Crystal; System; Theory; Remark; Result
gas-phase ligand exchange Al(CH3)2Cl + Al(CH3)2Cl → Al(CH3)Cl2 + Al(CH3)3; -; PW6B95-D3(BJ)//ωB97X-D3(BJ); not checked against measurements; reaction enthalpy ΔHr (298 K) 17.8 kJ/mol
gas-phase reaction Hf(N(CH3)2)4 + Si(OH)(NH2)3 → Hf(OSi(NH2)3)(N(CH3)2)3 + HN(CH3)2; "second reactant: a molecular model of a silanol on nitride; surface modeled: silicon nitride"; PW6B95-D3(BJ)//ωB97X-D3(BJ); "not checked against measurements; the new group bends back onto the metal, which a surface may not allow"; reaction enthalpy ΔHr (298 K) -97.8 kJ/mol
gas-phase reaction CH3NCNCH3 → CH3NCN + CH3; -; r²SCAN+rVV10//PBE0-D3(BJ); -; heat of reaction, ΔH, at 298 K 268.4 kJ/mol
gas-phase addition reaction of MoOCl3 with HCl giving Mo(OH)Cl4; -; r²SCAN-D4//ωB97X-D3(BJ); not checked against measurements; reaction enthalpy ΔHr (298 K) -8.5 kJ/mol